orthorhombic Au2BrF [Cmm2] / HSE06 / theoretical VBM–CBM gap 1.5 eV
hexagonal ZrThB4 [P6/mmm] / PBEsol / theoretical VBM–CBM gap 0.0 eV
B3 beryllium telluride / r²SCAN+rVV10 / theoretical VBM–CBM gap 2.3 eV [experiment: band gap 2.8 eV]
tetragonal magnesium indium selenide [I-4] / r²SCAN+rVV10 / theoretical VBM–CBM gap 1.9 eV
Li2BaSrSb2 [P63/mmc] / DD-r²SCANH with spin-orbit coupling / theoretical VBM–CBM gap 1.3 eV
monoclinic WVLiO6 [Cm] / HSE06 / theoretical VBM–CBM gap 4.4 eV
monoclinic silver tetrachloroaurate [C2/c] / optB86b-vdW / theoretical VBM–CBM gap 0.5 eV
orthorhombic LiGeBr3 [Pna21] / r²SCAN / theoretical VBM–CBM gap 3.7 eV
tetragonal BiLaO2Cl2 [P4mm] / HSE06 / theoretical VBM–CBM gap 3.5 eV
orthorhombic RbCsBr5Cl [Pmn21] / DD-RSH-CAM with spin-orbit coupling / theoretical VBM–CBM gap 4.7 eV
rhombohedral TiMg2SiO6 [R-3] / an optimally tuned hybrid / theoretical VBM–CBM gap 6.3 eV
orthorhombic LuCs2F5 [Amm2] / HSE06 / theoretical VBM–CBM gap 8.3 eV